First-principles data

Crystal & Case & Theory & Remark & Maximum recoil energy Er,max of N slab atoms [eV] & Maximum recoil energy Er,max of Ga slab atoms [eV] & Maximum recoil energy Er,max of Cl slab atoms [eV] \\
\hline
GaN(0001) with three Cl for every four top Ga atoms & one impact of a neutral 15 eV Ar atom, incident along the normal, aimed at a point 0.1 Å from the highest atom, which is Cl, on a line that passes 0.13 Å from Cl 2.1 Å above the top and 0.40 Å from Ga at the top, slab at 0 K & r2SCAN molecular dynamics & the total energy wasn't well conserved; one trajectory, not a mean & 0.68 & 8.68 & 5.33 \\